DFT results

orthorhombic Ti₄Cr₂Ge₅ in Ibam by r²SCAN → density 6.57 g/cm³, energy above competing phases -9 meV/atom, cohesive energy 4.59 eV/atom, states at Fermi level 0.59 per eV per atom
Rb2Mn3O4 in C2/c by r2SCAN+U → density 4.47 g/cm³, energy above competing phases -33 meV/atom
hexagonal SmMgTl in P-62m by r2SCAN+rVV10 → density 8.09 g/cm³, energy above competing phases -125 meV/atom, states at Fermi level 0.10 per eV per atom
tetragonal La₂Ni₃Sb₄ in P-4m2 by r²SCAN → density 7.72 g/cm³, energy above competing phases 36 meV/atom, cohesive energy 4.31 eV/atom, states at Fermi level 0.44 per eV per atom
MgRh2Ge in Fm-3m by r²SCAN → density 9.07 g/cm³, energy above competing phases -5 meV/atom, cohesive energy 4.76 eV/atom, states at Fermi level 0.27 per eV per atom
rhombohedral Ca₃ScAl₈ in R3m by r²SCAN → density 2.60 g/cm³, energy above competing phases 27 meV/atom, cohesive energy 3.63 eV/atom, states at Fermi level 0.43 per eV per atom
monoclinic Cu₂HgSiSeS₃ in Cm by r²SCAN → density 5.51 g/cm³, energy above competing phases 30 meV/atom, cohesive energy 3.49 eV/atom
AgZnGaTe3 in C2221 by r²SCAN → density 5.78 g/cm³, energy above competing phases 9 meV/atom, cohesive energy 2.74 eV/atom
Cu2MnSiSe4 in Pmn21 by r²SCAN → density 5.03 g/cm³, energy above competing phases 3 meV/atom, cohesive energy 3.74 eV/atom
spinel MnCr2S4 in Fd-3m by r²SCAN → density 3.70 g/cm³, energy above competing phases -26 meV/atom, cohesive energy 4.25 eV/atom
orthorhombic Ti₄In₂C in Pnnm by r²SCAN → density 6.03 g/cm³, energy above competing phases 121 meV/atom, cohesive energy 4.88 eV/atom, states at Fermi level 0.48 per eV per atom
rhombohedral HfVI₆ in R3 by r2SCAN+U → density 5.20 g/cm³, energy above competing phases -7 meV/atom
tetragonal Cu₂FeI₄ in I-42m by r2SCAN+U → density 5.09 g/cm³, energy above competing phases 7 meV/atom
rhombohedral Sr₆P₃N in R-3 by r²SCAN → density 3.31 g/cm³, energy above competing phases 39 meV/atom, cohesive energy 3.68 eV/atom
rhombohedral CaY₃Rh₈ in R3m by r²SCAN → density 8.90 g/cm³, energy above competing phases -4 meV/atom, cohesive energy 5.54 eV/atom, states at Fermi level 0.53 per eV per atom
FeSbTe in P21/c, no spin by r²SCAN → density 8.29 g/cm³, cohesive energy 3.13 eV/atom; vs experiment: FeSbTe (arsenopyrite type, P21/c): density 7.97 g/cm³ (298 K, X-ray density)
orthorhombic HfTi₂C₃ in Immm by r²SCAN → density 7.83 g/cm³, energy above competing phases 49 meV/atom, cohesive energy 7.40 eV/atom, states at Fermi level 0.13 per eV per atom
monoclinic Ba₃P₁₄ in P2₁/c by r²SCAN → density 3.18 g/cm³, energy above competing phases -19 meV/atom, cohesive energy 3.78 eV/atom
cubic NbMo in Pm-3m by r²SCAN → density 9.40 g/cm³, energy above competing phases -2 meV/atom, cohesive energy 6.16 eV/atom, states at Fermi level 0.55 per eV per atom
cubic CaFe₃Ti₄O₁₂ in Im-3 by r2SCAN+U → density 4.69 g/cm³, energy above competing phases 29 meV/atom
Sc2BeSi in P21/m by r²SCAN → density 2.99 g/cm³, energy above competing phases 74 meV/atom, cohesive energy 4.66 eV/atom, states at Fermi level 0.62 per eV per atom
orthorhombic SmVO₃ by r2SCAN+U → density 7.12 g/cm³, energy above competing phases -90 meV/atom; vs experiment: density 7.03 g/cm³ (perovskite, from unit-cell volume)
tetragonal Mn₂Fe₃Al₄ in I4/mmm, ISPIN = 1 by r²SCAN → density 6.21 g/cm³, cohesive energy 3.92 eV/atom, states at Fermi level 1.082 per eV per atom
LaThH4 in P4/mmm by r²SCAN → density 7.24 g/cm³, energy above competing phases -5 meV/atom, cohesive energy 3.87 eV/atom, states at Fermi level 0.24 per eV per atom
monoclinic NaBaBS₃ in C2/m by r2SCAN+rVV10 → density 3.28 g/cm³, energy above competing phases -26 meV/atom, cohesive energy 4.63 eV/atom
tetragonal LaTi₂Rh₂ in I4/mmm by r²SCAN → density 7.34 g/cm³, energy above competing phases 40 meV/atom, cohesive energy 5.52 eV/atom, states at Fermi level 0.93 per eV per atom
orthorhombic barium metasilicate in Pnma by r2SCAN+rVV10 → density 4.50 g/cm³, energy above competing phases 14 meV/atom, cohesive energy 6.39 eV/atom; vs experiment: BaSiO3 (orthorhombic, P212121): density 4.399 g/cm³ (298 K)
Mg2FeO2(BO3) in Pbam by r2SCAN+U → density 3.78 g/cm³, energy above competing phases -4 meV/atom; vs experiment: density 3.8 g/cm³ (ludwigite, specific gravity)
monoclinic Zr₂NiGe in P2₁/m by r²SCAN → density 7.27 g/cm³, energy above competing phases 44 meV/atom, cohesive energy 5.68 eV/atom, states at Fermi level 0.79 per eV per atom
orthorhombic TlCrO₃ in Pnma by r²SCAN → density 9.14 g/cm³, energy above competing phases 142 meV/atom, cohesive energy 4.41 eV/atom
tetragonal Ni₂PtGa in P4/mmm, ISPIN = 1 by r²SCAN → density 12.76 g/cm³, cohesive energy 4.83 eV/atom, states at Fermi level 1.238 per eV per atom
monoclinic In₃Sn in C2/m by r²SCAN → density 7.23 g/cm³, cohesive energy 2.55 eV/atom, states at Fermi level 0.45 per eV per atom